Computed values

We ran DFT-HSE06 on a Si dangling bond (backed by three O) with Al in place of the Si near the interface of SiO2 on Si(001) (at a depth of 3.1 Å in amorphous SiO<sub>2</sub> from interface 1) (remark: one site in one model) and found that its net spin moment (charge state 0) is 0.00 μB, its length of the Al atom's shortest bond, to O (charge state 0) is 1.672 Å and its intrinsic atomic orbital (IAO) charge of the Al atom (charge state 0) is 1.50 e. We ran DFT-HSE06 on an O vacancy with added N near the interface of amorphous Al2O3 on amorphous InGaZnO4 (1.5 Å into the amorphous InGaZnO4 from interface 1) (remark: one site in one model; the passivant doesn't stay bonded at the defect; the defect moves or rebonds away from this site; its depth differs with its charge) and found that its net spin moment (charge state +4) is 1 μB, its length of the N atom's shortest bond, to O (charge state +4) is 1.132 Å, its intrinsic atomic orbital (IAO) charge of the N atom (charge state +4) is 0.15 e and its largest Hirshfeld spin of one atom, on N (charge state +4) is 0.48 μB. When an O vacancy with added 2 H near the interface of amorphous HfO2 on amorphous In3GaZn2O8 (2.9 Å into the amorphous In3GaZn2O8 from interface 1) is calculated with DFT-HSE06 (remark: one site in one model; the passivant doesn't stay bonded at the defect), the net spin moment (charge state +4) is 0.00 μB. When Sn on W's site beside a vacancy of Se in free-standing monolayer 2H-WSe2 is calculated with DFT-HSE06 (remark: the spin is unsure; may be a broken-symmetry spin state; such sites, shapes and spins missed their lab check), the net spin moment (charge 0) is 0.0 μB. When interstitial H near the interface of Si4O5N2 on Si(001) (2.5 Å into the Si from interface 2, bonded to 2 Si at charge +1, bonded to 1 Si at charge -1) is calculated with DFT-HSE06 (remark: one site in one model; its depth differs with its charge), the net spin moment (charge state -1) is 0.00 μB, the length of the H atom's shortest bond, to Si (charge state -1) is 1.567 Å and the intrinsic atomic orbital (IAO) charge of the H atom (charge state -1) is -0.19 e. We ran DFT-HSE06 on H_i near the interfaces of Hf<sub>0.5</sub>Zr<sub>0.5</sub>O<sub>2</sub> with a SiO<sub>2</sub> interlayer on Si(001) (2.8 Å into the amorphous SiO2 from interface 3, the second interface of SiO2 with Hf0.5Zr0.5O2, bonded to 1 O at charge +1, bonded to 1 Si at charge -1) (remark: one site in one model) and found that its net spin moment (charge state +1) is 0.00 μB, its length of the H atom's shortest bond, to O (charge state +1) is 0.975 Å and its intrinsic atomic orbital (IAO) charge of the H atom (charge state +1) is 0.40 e. When interstitial H near the interface of Si3N4 on Si(001) (8.5 Å into the Si from interface 1, bonded to 2 Si at charge +1, bonded to 1 Si at charge -1) is calculated with DFT-HSE06 (remark: one site in one model), the net spin moment (charge state 0) is 1 μB, the length of the H atom's shortest bond, to Si (charge state 0) is 1.605 Å, the intrinsic atomic orbital (IAO) charge of the H atom (charge state 0) is -0.11 e and the largest Hirshfeld spin of one atom, on Si (charge state 0) is 0.22 μB. When interstitial Ni inside the layer in free-standing monolayer 2H-MoS2 is calculated with DFT-HSE06 (remark: the same atoms are lower as another defect; such sites, shapes and spins missed their lab check), the net spin moment (charge +1) is 1 μB, the distance from the Ni atom to its nearest neighbour, Mo (charge +1) is 1.97 Å, the Bader charge of the Ni atom (charge +1) is -0.01 e, the net spin moment (charge 0) is 0.0 μB, the distance from the Ni atom to its nearest neighbour, Mo (charge 0) is 1.97 Å and the Bader charge of the Ni atom (charge 0) is -0.01 e. We ran DFT-HSE06 on O vacancy with added N near the amorphous SiO<sub>2</sub>/amorphous InGaZnO<sub>4</sub> interface (at a depth of 1.6 Å in amorphous SiO<sub>2</sub> from interface 1) (remark: one site in one model) and found that its net spin moment (charge state 0) is 1 μB, its length of the N atom's shortest bond, to Si (charge state 0) is 1.741 Å, its intrinsic atomic orbital (IAO) charge of the N atom (charge state 0) is -0.88 e and its largest Hirshfeld spin of one atom, on N (charge state 0) is 0.71 μB. We ran RPBE-D3(0) on r2SCAN+rVV10 geometries on one H atom on free-standing monolayer h-BN with a four-atom hole (one N and its three neighbours) whose 6 rim atoms are replaced by O (in the landing configuration) and found that its net spin moment is 1 μB. We ran DFT-HSE06 on Ge on P's site in free-standing monolayer phosphorene (remark: such sites, shapes and spins missed their lab check) and found that its net spin moment (charge -1) is 0.0 μB, its distance from the Ge atom to its nearest neighbour, P (charge -1) is 2.39 Å and its Bader charge of the Ge atom (charge -1) is 0.53 e. We ran DFT-HSE06 on C on Cl's site in free-standing monolayer ZrNCl (β) (remark: such sites, shapes and spins missed their lab check) and found that its net spin moment (charge 0) is 1 μB, its distance from the C atom to its nearest neighbour, N (charge 0) is 1.42 Å, its Bader charge of the C atom (charge 0) is -0.51 e, its net spin moment (charge -1) is 0.0 μB, its distance from the C atom to its nearest neighbour, N (charge -1) is 1.48 Å and its Bader charge of the C atom (charge -1) is -0.94 e. We ran DFT-HSE06 on N_Se in free-standing monolayer Janus 2H-WSSe (remark: such sites, shapes and spins missed their lab check) and found that its net spin moment (charge -1) is 0.0 μB, its distance from the N atom to its nearest neighbour, W (charge -1) is 2.01 Å and its Bader charge of the N atom (charge -1) is -1.33 e. When one O atom on free-standing monolayer h-BN with a single B vacancy (at the transition state for passing through) is calculated with rev-vdW-DF2 on r2SCAN+rVV10 geometries (remark: a lower path may be missing), the net spin moment is 1 μB. When V_O defect in the interface region of Si<sub>2</sub>N<sub>2</sub>O on Si(001) (within a-Si<sub>2</sub>N<sub>2</sub>O, 2.3 Å beyond interface 2, first shell of 2 Si) is calculated with DFT-HSE06 (remark: one site in one model), the net spin moment (charge state +2) is 0.00 μB and the shortest distance across the vacancy, Si-Si (charge state +2) is 4.43 Å. When an O vacancy with added 2 H near the interface of orthorhombic Hf0.5Zr0.5O2(100) on amorphous SiO2 (0.3 Å from interface 1, on the orthorhombic Hf<sub>0.5</sub>Zr<sub>0.5</sub>O<sub>2</sub> side) is calculated with DFT-HSE06 (remark: one site in one model; the passivant doesn't stay bonded at the defect), the net spin moment (charge state +3) is 1 μB and the largest Hirshfeld spin of one atom, on Zr (charge state +3) is 0.71 μB. When interstitial H near the SiO<sub>2</sub>/GaN interfaces on both polar faces (Ga-polar (0001) GaN/SiO<sub>2</sub> interface #1, site 5.0 Å into GaN, 1-fold coordinated to N at q = +1, 3-fold to Ga at q = -1) is calculated with DFT-HSE06 (remark: one site in one model), the net spin moment (charge state -1) is 0.00 μB, the length of the H atom's shortest bond, to Ga (charge state -1) is 1.824 Å and the intrinsic atomic orbital (IAO) charge of the H atom (charge state -1) is -0.24 e. When one H atom on free-standing graphene with a six-atom hole (one ring) (in the landing configuration) is calculated with rev-vdW-DF2 on r2SCAN+rVV10 geometries, the net spin moment is 1 μB, the size of the largest atomic moment that opposes the main one (in its PAW sphere) is 0.51 μB and the size of the largest atomic moment (in its PAW sphere) is 0.52 μB. We ran DFT-HSE06 on an O vacancy with added 2 H near the interface of amorphous Al2O3 on bixbyite In2O3(001) (5.2 Å into the amorphous Al2O3 from interface 1) (remark: one site in one model) and found that its net spin moment (charge state +2) is 0.00 μB. We ran DFT-HSE06 on a Si dangling bond (backed by two O and one Si) with added H near the interface of SiO2 on Si0.75Ge0.25(110) strained to Si (at a depth of 1.4 Å in amorphous SiO<sub>2</sub> from interface 1) (remark: one site in one model) and found that its net spin moment (charge state 0) is 0.00 μB. When interstitial oxygen near the interface between amorphous HfO<sub>2</sub> and the underlying amorphous InGaZn<sub>4</sub>O<sub>7</sub> (3.3 Å into the amorphous InGaZn4O7 from interface 1, bonded to 1 O + 2 Zn at charge 0, bonded to 1 Hf + 3 Zn at charge -2) is calculated with DFT-HSE06 (remark: one site in one model; the defect moves or rebonds away from this site; its depth differs with its charge), the net spin moment (charge state -2) is 0.00 μB, the length of the O atom's shortest bond, to Zn (charge state -2) is 1.886 Å and the intrinsic atomic orbital (IAO) charge of the O atom (charge state -2) is -1.28 e. When chromium atom replacing tungsten in a free-standing 2H-WS<sub>2</sub> monolayer is calculated with DFT-HSE06 (remark: may be a broken-symmetry spin state; such sites, shapes and spins missed their lab check), the net spin moment (charge +1) is 1 μB, the net spin moment (charge 0) is 0.0 μB and the net spin moment (charge -1) is 1 μB. When interstitial H near the Si<sub>3</sub>N<sub>4</sub>/Al<sub>0.25</sub>Ga<sub>0.75</sub>N interfaces on both polar faces (in amorphous Si<sub>3</sub>N<sub>4</sub>, 5.4 Å from interface 2 with N-face Al<sub>0.25</sub>Ga<sub>0.75</sub>N(000-1), bonded to 1 N in charge state +1 and to 1 Si in charge state -1) is calculated with DFT-HSE06 (remark: one site in one model), the net spin moment (charge state +1) is 0.00 μB, the length of the H atom's shortest bond, to N (charge state +1) is 1 Å and the intrinsic atomic orbital (IAO) charge of the H atom (charge state +1) is 0.29 e. We ran DFT-HSE06 on nickel atom replacing molybdenum in a free-standing 2H-MoTe<sub>2</sub> monolayer (remark: the spin is unsure; may be a broken-symmetry spin state; such sites, shapes and spins missed their lab check) and found that its net spin moment (charge +2) is 0.0 μB and its net spin moment (charge 0) is 2 μB. When a Zn vacancy with extra H near the interface of a-Al<sub>2</sub>O<sub>3</sub> deposited on a-InGaZn<sub>4</sub>O<sub>7</sub> (at a depth of 2.4 Å in amorphous InGaZn<sub>4</sub>O<sub>7</sub> from interface 1) is calculated with DFT-HSE06 (remark: one site in one model), the net spin moment (charge state 0) is 1 μB, the length of the H atom's shortest bond, to O (charge state 0) is 0.966 Å, the intrinsic atomic orbital (IAO) charge of the H atom (charge state 0) is 0.39 e and the largest Hirshfeld spin of one atom, on O (charge state 0) is 0.84 μB. We ran DFT-HSE06 on near-interfacial V_O in a stack of nitrided SiO<sub>2</sub> on the polar basal planes of 4H-SiC (Si-face 4H-SiC(0001) with nitrided SiO<sub>2</sub>, site bonded to 2 Si in the amorphous SiO<sub>2</sub>, 2.0 Å from interface 1) (remark: one site in one model) and found that its net spin moment (charge state +2) is 0.00 μB and its shortest distance across the vacancy, Si-Si (charge state +2) is 4.51 Å. When O vacancy with added N near the amorphous Al<sub>2</sub>O<sub>3</sub>/amorphous InGa<sub>3</sub>Zn<sub>2</sub>O<sub>8</sub> interface (at a depth of 5.2 Å in amorphous Al<sub>2</sub>O<sub>3</sub> from interface 1) is calculated with DFT-HSE06 (remark: one site in one model), the net spin moment (charge state -1) is 0.00 μB, the length of the N atom's shortest bond, to Al (charge state -1) is 1.843 Å and the intrinsic atomic orbital (IAO) charge of the N atom (charge state -1) is -1.11 e. We ran DFT-HSE06 on interstitial oxygen near the interface between amorphous HfO<sub>2</sub> and the underlying amorphous SiO<sub>2</sub> (2.2 Å into the amorphous SiO2 from interface 2, bonded to 1 O + 1 Si at charge 0, bonded to 1 Hf + 1 Si at charge -2) (remark: one site in one model) and found that its net spin moment (charge state -2) is 0.00 μB, its length of the O atom's shortest bond, to Si (charge state -2) is 1.604 Å and its intrinsic atomic orbital (IAO) charge of the O atom (charge state -2) is -0.84 e. We ran DFT-HSE06 on O-deficient site (V_O) with 2 F added, close to the a-HfO<sub>2</sub>/a-In<sub>2</sub>O<sub>3</sub> interface (at a depth of 0.6 Å in amorphous In<sub>2</sub>O<sub>3</sub> from interface 1) (remark: one site in one model) and found that its net spin moment (charge state +1) is 1 μB and its largest Hirshfeld spin of one atom, on O (charge state +1) is 0.70 μB. We ran DFT-HSE06 on B-for-S substitution in a freestanding 1T-phase HfS<sub>2</sub> monolayer (remark: a carrier spreads over the cell; such sites, shapes and spins missed their lab check) and found that its net spin moment (charge 0) is 1 μB, its distance from the B atom to its nearest neighbour, S (charge 0) is 1.95 Å and its Bader charge of the B atom (charge 0) is -0.29 e. When an O vacancy with added F near the interface of HfO2/SiO2 on Si0.75Ge0.25(001) strained to Si (within the amorphous SiO<sub>2</sub> network, 0.1 Å beyond interface 1, where the upper (001) surface of Si<sub>0.75</sub>Ge<sub>0.25</sub> joins it) is calculated with DFT-HSE06 (remark: one site in one model), the net spin moment (charge state -1) is 0.00 μB, the length of the F atom's shortest bond, to Si (charge state -1) is 1.68 Å and the intrinsic atomic orbital (IAO) charge of the F atom (charge state -1) is -0.60 e. We ran DFT-HSE06 on a Si dangling bond (backed by three Si, a centre of the Pb family) near the interface of HfO<sub>2</sub>/SiO<sub>2</sub>/Si(110) (0.9 Å deep in Si, interface 4, bottom Si(110)/SiO<sub>2</sub> interface) (remark: one site in one model) and found that its net spin moment (charge state +1) is 0.00 μB, its length of the Si atom's shortest bond, to Si (charge state +1) is 2.284 Å and its intrinsic atomic orbital (IAO) charge of the Si atom (charge state +1) is 0.16 e.